First-principles data

DFT-r2SCAN run on HfNbC2 (R-3m) finished: modulus of rigidity = 208 GPa, modulus of elasticity in tension = 500 GPa
optB86b-vdW run on Pd2Se3 (Pmmn, no. 59) finished: cell volume per atom = 23.7 Å³ per atom
DFT-r2SCAN run on Pb2O3 (P21/c, no. 14), (100) slab finished: valence band maximum below the vacuum level = 5.66 eV
DFT-r2SCAN run on low-temperature tetragonal (LTT) NiNd2O4, (112) slab finished: specific surface energy = 1.14 J/m2